formula & space group & system & functional & remark & result \\
\hline
Be2YNbSi2 & P-3m1 & (11-20) surface, 3.7 Å film & PBE & - & density of states within about 0.2 eV of the Fermi level 0.821 states/eV per atom \\
WC-type NbN & - & (11-20) surface, t_film = 7.4 Å & PBEsol & - & density of states within about 0.2 eV of the Fermi level 0.568 states/eV per atom \\
Pd & Fm-3m & (111) surface, t_film = 9.0 Å & RPBE & - & density of states within about 0.2 eV of the Fermi level 2.179 states/eV per atom \\
MnFe2Co & P4mm & (110) surface, 7.9 Å film & PBEsol & - & density of states within about 0.2 eV of the Fermi level 1.224 states/eV per atom; spin polarisation near the Fermi level 12.78 %; largest spin moment on one atom 2.953 μB \\
PdNiSi₂ & P2₁/m & (001) surface, t_film = 5.8 Å & PBEsol & doubtful: the k-mesh, or the interpolation on it, may be too coarse & density of states within about 0.2 eV of the Fermi level 0.544 states/eV per atom \\
ordered W₀.₅Mo₀.₅ & C2/m & (100) surface, t_film = 8.9 Å & r²SCAN+SOC & - & density of states within about 0.2 eV of the Fermi level 0.729 states/eV per atom \\
Cs₂WCl₆ & - & (110)-oriented slab, with a thickness of about 7 Å & r2SCAN & - & density of states within about 0.2 eV of the Fermi level 1.526 states/eV per atom \\
HfZrCN & P3m1 & - & optB88-vdW & - & density of states within about 0.2 eV of the Fermi level 0.317 states/eV per atom; mean Fermi velocity 5.080 10⁵ m/s \\
MoRu & Pm-3m & (110) surface, t_film = 13.2 Å & PBE & doubtful: the cells may differ in a second way, such as a distortion that only some of them made, so their differences needn't come from the stated change & density of states within about 0.2 eV of the Fermi level 1.256 states/eV per atom \\
InCu₃O₂ & R-3m & - & PBE+D3 & - & density of states within about 0.2 eV of the Fermi level 0.084 states/eV per atom \\
TiRuO₄ & Cmmm & (100) surface, t_film = 12.9 Å & PBE & - & density of states within about 0.2 eV of the Fermi level 0.667 states/eV per atom \\
NiSi & - & (001)-oriented slab, ~9 Å thick, outermost Ni replaced by Pt & PBEsol & - & density of states within about 0.2 eV of the Fermi level 0.322 states/eV per atom \\
Pd2GeSi & P21 & - & PBE & - & density of states within about 0.2 eV of the Fermi level 0.306 states/eV per atom \\
NbNi₃ & Pmmn & - & PBEsol & - & density of states within about 0.2 eV of the Fermi level 0.649 states/eV per atom \\
ZrGe₂ & Cmcm & (001) surface, t_film = 3.8 Å & PBE & doubtful & density of states within about 0.2 eV of the Fermi level 0.770 states/eV per atom \\
ThCr2Si2-type BaCo₂As₂ & - & (101) surface, t_film = 11.4 Å & LDA & - & density of states within about 0.2 eV of the Fermi level 0.849 states/eV per atom; largest spin moment on one atom 0.005 μB \\
CoZnTe₂ & P-3m1 & - & PBEsol & - & density of states within about 0.2 eV of the Fermi level 0.688 states/eV per atom; mean Fermi velocity 4.469 10⁵ m/s; shear modulus (Hill average) 31.36 GPa; Young's modulus (Hill average) 84.24 GPa; elastic constant C11 135.0 GPa; elastic constant C12 71.25 GPa \\
WMn2B4 & Immm & (010) surface, 4.6 Å film & PBE & - & density of states within about 0.2 eV of the Fermi level 0.606 states/eV per atom; spin polarisation near the Fermi level 11.05 %; largest spin moment on one atom 2.444 μB \\
MgCuO₂ & I4₁/amd & (001) surface, t_film = 9.1 Å & PW91 & - & density of states within about 0.2 eV of the Fermi level 0.374 states/eV per atom \\
WC-type MoN & P-6m2 & (11-20) surface, t_film = 8.6 Å & PBEsol & - & density of states within about 0.2 eV of the Fermi level 0.623 states/eV per atom \\
Ba2P & R-3m & (10-11) surface, 3.9 Å film & MS2 & - & density of states within about 0.2 eV of the Fermi level 0.725 states/eV per atom \\
ScH₂Cl & P6/mmm & - & r2SCAN & - & density of states within about 0.2 eV of the Fermi level 0.063 states/eV per atom \\
rock salt HfN & Fm-3m & (001) surface, t_film = 13.5 Å & LDA & - & density of states within about 0.2 eV of the Fermi level 0.274 states/eV per atom \\
Sn4C3Ge & P3m1 & (11-20) surface, 5.6 Å film & PBE & - & density of states within about 0.2 eV of the Fermi level 0.470 states/eV per atom \\